DFT results

6R-PbI2 in R-3m, #166, hole carriers
functional: HSE06 + spin-orbit coupling
S at carrier concentration 1e+18 cm⁻³ and T = 900 K: 731 uV/K
S at carrier concentration 1e+19 cm⁻³ and T = 900 K: 534 uV/K
S at carrier concentration 1e+20 cm⁻³ and T = 900 K: 345 uV/K
S at carrier concentration 1e+21 cm⁻³ and T = 900 K: 188 uV/K